Computed values

Formula & System & Functional & Remark & Reaction threshold energy from thermochemistry at 0 K [eV] \\
\hline
gas-phase dissociative electron attachment e⁻ + Al(iPr)Cl2 → AlCl2⁻ + iPr & - & B2GP-PLYP-D3(BJ)//ωB97X-D3(BJ) & not checked against measurements & 0.82 \\
reaction GaH3(CO)(g) + e⁻ → GaH2(CO)(g) + H⁻(g) & - & B2GP-PLYP-D3(BJ)//ωB97X-D3(BJ) & not checked against measurements & 2.65 \\
gas-phase dissociative electron attachment e⁻ + AlHMeCl → AlHMe⁻ + Cl & - & ωB97M-V//ωB97X-D3(BJ) & not checked against measurements & 4.33 \\
the gas-phase dissociative ionization e⁻ + Te(vinyl)Cl → TeCl + C2H3⁺ + 2 e⁻ & - & PBE0-D3(BJ)//ωB97X-D3(BJ) & not checked against measurements & 11.30 \\
reaction GeOF2(g) + e⁻ → GeOF(g) + F⁻(g) & - & PBE0-D3(BJ)//ωB97X-D3(BJ) & not checked against measurements & 1.12 \\
the gas-phase dissociative electron attachment e⁻ + CH2F2 → CHF2⁻ + H & - & B2GP-PLYP-D3(BJ)//ωB97X-D3(BJ) & not checked against measurements & 3.61 \\
electron-impact ion-pair formation from gas-phase AlBrI giving AlI⁺ and Br⁻ & - & r2SCAN-D4//ωB97X-D3(BJ) & not checked against measurements & 7.94 \\
gas-phase dissociative ionization e⁻ + GaMe(OH) → GaMe⁺ + OH + 2 e⁻ & - & CCSD(T)//ωB97X-D3(BJ) & not checked against measurements & 10.79 \\
gas-phase dissociative ionization e⁻ + LaCl3(NHMe2) → LaCl3 + HNMe2⁺ + 2 e⁻ & - & ωB97M-V//ωB97X-D3(BJ) & not checked against measurements & 9.63 \\
gas-phase dissociative ionization e⁻ + ZnCl(NEtMe) → ZnCl + NEtMe⁺ (rearranged) + 2 e⁻ & - & CCSD(T)//ωB97X-D3(BJ) & not checked against measurements & 8.39 \\
gas-phase electron-impact dissociative ionization CF3CO + e⁻ → CF3C⁺ (rearranged) + O + 2e⁻ & parent molecule: trifluoroacetyl radical & B2GP-PLYP-D3(BJ)//ωB97X-D3(BJ) & not checked against measurements & 16.53 \\
Ru(NH2)⁺ + NH2⁻ channel in the electron-impact ion-pair dissociation of gas-phase Ru(NH2)2 & - & CCSD(T)//ωB97X-D3(BJ) & not checked against measurements; a ground state's spin is unsure & 9.78 \\
the gas-phase dissociative ionization e⁻ + C2H5F → CH2FCH2 + H⁺ + 2 e⁻ & parent molecule: fluoroethane & B2GP-PLYP-D3(BJ)//ωB97X-D3(BJ) & this method's mean absolute error is over its lab check's limit & 17.85 \\
the gas-phase dissociative ionization e⁻ + Ni(CO)2(NCMe) → Ni(CO)2 + MeCN⁺ + 2 e⁻ & NCMe: acetonitrile & ωB97M-V//ωB97X-D3(BJ) & not checked against measurements & 12.76 \\
gas-phase dissociative ionization e⁻ + ZrF4(OMe2) → ZrF3(OMe2) + F⁺ + 2 e⁻ & - & PBE0-D3(BJ)//ωB97X-D3(BJ) & not checked against measurements & 24.04 \\
the gas-phase dissociative electron attachment e⁻ + AlI → Al + I⁻ & - & PBE0-D3(BJ)//ωB97X-D3(BJ) & not checked against measurements & 0.70 \\
gas-phase dissociative ionization e⁻ + Ir(MeCp)(CO) → Ir(CO)⁺ + MeCp + 2 e⁻ & - & B2GP-PLYP-D3(BJ)//ωB97X-D3(BJ) & not checked against measurements; a ground state's spin is unsure & 12.03 \\
the gas-phase dissociative electron attachment e⁻ + InF(OH) → In(OH)⁻ + F & - & CCSD(T)//ωB97X-D3(BJ) & not checked against measurements & 2.72 \\
the gas-phase dissociative ionization e⁻ + VO2(OH) → VO(OH) + O⁺ + 2 e⁻ & - & CCSD(T)//ωB97X-D3(BJ) & not checked against measurements; a large triples correction & 19.56 \\
gas-phase negative ion formation via e⁻ + ZrF3(OH) → ZrF2(OH)⁻ + F & - & r2SCAN-D4//ωB97X-D3(BJ) & not checked against measurements & 6.10 \\
dissociative electron ionisation of an isolated WF4Cl2 molecule giving neutral WF4Cl, Cl⁺ and 2 outgoing electrons & - & B2GP-PLYP-D3(BJ)//ωB97X-D3(BJ) & not checked against measurements & 15.89 \\
gas-phase ion-pair formation e⁻ + MoCp2F → MoCpF⁺ + Cp⁻ + e⁻ & - & ωB97M-V//ωB97X-D3(BJ) & not checked against measurements & 8.32 \\
electron-impact ion-pair formation from gas-phase InHI2 giving InHI⁺ and I⁻ & - & CCSD(T)//ωB97X-D3(BJ) & not checked against measurements & 6.88 \\
gas-phase dissociative ionization e⁻ + Ge(vinyl) → Ge⁺ + C2H3 + 2 e⁻ & - & B2GP-PLYP-D3(BJ)//ωB97X-D3(BJ) & not checked against measurements & 10.78 \\
gas-phase dissociative ionization e⁻ + tBu-dad → (CH3)3CNCH⁺ + (CH3)3CNCH + 2 e⁻ & parent molecule: 1,4-di-tert-butyl-1,4-diazabutadiene & B2GP-PLYP-D3(BJ)//ωB97X-D3(BJ) & this method's mean absolute error is over its lab check's limit & 9.54 \\
the gas-phase dissociative ionization e⁻ + PdCpF → PdF + Cp⁺ + 2 e⁻ & - & ωB97M-V//ωB97X-D3(BJ) & not checked against measurements; a ground state's spin is unsure & 10.37 \\
electron-impact ion-pair formation from gas-phase WH2Cl3 giving WHCl3⁺ and H⁻ & - & B2GP-PLYP-D3(BJ)//ωB97X-D3(BJ) & not checked against measurements; a structure keeps a stray imaginary mode & 9.76 \\
the gas-phase dissociative ionization e⁻ + MoMe3 → MoMe2⁺ + CH3 + 2 e⁻ & - & CCSD(T)//ωB97X-D3(BJ) & not checked against measurements & 9.97 \\
electron-impact ion-pair formation from gas-phase MnBr(CO) giving Mn(CO)⁺ and Br⁻ & - & B2GP-PLYP-D3(BJ)//ωB97X-D3(BJ) & not checked against measurements; spin-contaminated & 6.74 \\
gas-phase dissociative electron attachment e⁻ + Sn(CH2tBu)Cl3 → SnCl3 + CH2tBu⁻ & - & B2GP-PLYP-D3(BJ)//ωB97X-D3(BJ) & not checked against measurements & 2.87 \\
gas-phase ion-pair formation e⁻ + AlH2(iPr) → AlH2⁻ + iPr⁺ + e⁻ & - & PBE0-D3(BJ)//ωB97X-D3(BJ) & not checked against measurements & 9.20 \\
dissociative ionization of gaseous TiCl4(NH3) by electron impact to give TiCl4 + NH3⁺ + 2 e⁻ & - & ωB97M-V//ωB97X-D3(BJ) & not checked against measurements & 10.78 \\